Within PBEsol, with HSE06's band energies, CaCdGe₂O₆ (No. 146) (carriers: electrons) is found to have a percentage of n-type resistivity due to acoustic-phonon scattering, rounded to the nearest 5% of 5 % and a conduction-band density-of-states mass from the HSE06 band structure of 0.30 m_e.
Within r2SCAN+rVV10, CsH (cesium hydride) (No. 187) is found to have a magnetization M of 0.0 μB per atom.
Within r2SCAN+rVV10, BiI₂Br (No. 12) is found to have a formation energy per atom of -0.6 eV/atom.
Li₂CuAs (No. 194) was studied in r²SCAN, where its volume per atom equals 15 Å³/atom.